Calculated properties

formula, symmetry, method, lattice constant a [Å], lattice constant c [Å], density [g/cm³], mean distance to the nearest neighbour [Å]
B12PbSi, "P4/mmm, #123", PBE, 4.178, 8.352, 4.158, 1.882